Simulation summary

We ran r²SCAN on SrPr2Sc2O7 [I4/mmm] and found that its energy of formation is -3.58 eV per atom.